crystal & theory & length of the first reactant's scandium–bromine bond undergoing reaction [Å] & Mayer's bond order for the reacting scandium-bromine bond in the first-listed reactant & Hirshfeld atomic charge on scandium in reactant 1 [e] & second reactant's reacting H–F bond length [Å] & MBO(H–F) for the reacting bond in the second reactant \\
\hline
gas-phase formation of ScF$_3$ and HBr from ScBrF$_2$ and HF by protonolysis & ωB97X-D3(BJ) & 2.45 & 1.00 & 0.87 & 0.93 & 0.97 \\